First-principles data

Task: estimate the DFT (r2SCAN) result for ThCoC2 in Amm2.
Answer: density 9.96 g/cm³, energy above competing phases -35 meV/atom, cohesive energy 6.80 eV/atom and states at Fermi level 0.48 per eV per atom

Task: estimate the DFT (PBE) result for BaSi2 in P6/mmm.
Answer: density 4.24 g/cm³, energy above competing phases 35 meV/atom, cohesive energy 4.01 eV/atom and states at Fermi level 0.67 per eV per atom
In the lab, BaSi2 (orthorhombic BaSi2 type, Pnma) shows a density of 3.68 g/cm³.

Task: estimate the DFT (PBE) result for PaRu in Pm-3m.
Answer: density 13.78 g/cm³, energy above competing phases 251 meV/atom, cohesive energy 7.19 eV/atom and states at Fermi level 1.69 per eV per atom

Q: What does DFT (r2SCAN) give for YPtSi in Pnma?
A: The density is 9.27 g/cm³, the energy above competing phases is 8 meV/atom, the cohesive energy is 6.11 eV/atom and the states at Fermi level is 0.41 per eV per atom.

Q: What does DFT (r2SCAN) give for calcite-type AlBO3?
A: The density is 3.60 g/cm³, the energy above competing phases is 1 meV/atom and the cohesive energy is 6.62 eV/atom.

Task: estimate the DFT (r2SCAN) result for PtGa4 in P4/mmm.
Answer: density 8.28 g/cm³, cohesive energy 3.74 eV/atom and states at Fermi level 0.32 per eV per atom

Q: What does DFT (r2SCAN) give for KLaO2 in R-3m?
A: The density is 4.69 g/cm³, the energy above competing phases is -126 meV/atom and the cohesive energy is 5.48 eV/atom.
Experiment gives KLaO2 (R-3m) a density of 4.68 g/cm³ (α-NaFeO2 type, powder, directly measured, not X-ray density).

Q: What does DFT (r2SCAN) give for Nb2HSe4 in Pmma?
A: The density is 5.88 g/cm³, the energy above competing phases is -72 meV/atom, the cohesive energy is 4.55 eV/atom and the states at Fermi level is 0.19 per eV per atom.

Q: What does r2SCAN+rVV10 give for CsCdPO4 in P31c?
A: The density is 4.53 g/cm³ and the cohesive energy is 4.65 eV/atom.

Task: estimate the DFT (r2SCAN) result for K2MgO2 in Ibam.
Answer: density 2.65 g/cm³, energy above competing phases 11 meV/atom and cohesive energy 3.71 eV/atom

Q: What does DFT (PBE) give for YThN2 in R-3m?
A: The density is 8.99 g/cm³, the cohesive energy is 6.86 eV/atom and the states at Fermi level is 0.29 per eV per atom.

Q: What does DFT (r2SCAN) give for Nd2NiPd in Pnma?
A: The density is 8.17 g/cm³, the energy above competing phases is 16 meV/atom and the states at Fermi level is 0.69 per eV per atom.

Task: estimate the r2SCAN+rVV10 result for Rh7Si6Te8 in P21/c.
Answer: density 7.80 g/cm³, energy above competing phases 67 meV/atom, cohesive energy 4.77 eV/atom and states at Fermi level 0.37 per eV per atom

Q: What does DFT (r2SCAN) give for layered α-LiAlO2?
A: The density is 3.42 g/cm³, the energy above competing phases is -83 meV/atom and the cohesive energy is 5.68 eV/atom.
Experiment gives LiAlO2 (R-3m) a density of 3.401 g/cm³ (α).

Task: estimate the DFT (r2SCAN) result for TbNi2BeB5 in Imm2.
Answer: density 6.69 g/cm³ and states at Fermi level 0.346 per eV per atom

Q: What does r2SCAN+rVV10 give for ZrGaP in P4/nmm?
A: The density is 6.04 g/cm³, the cohesive energy is 5.05 eV/atom and the states at Fermi level is 0.465 per eV per atom.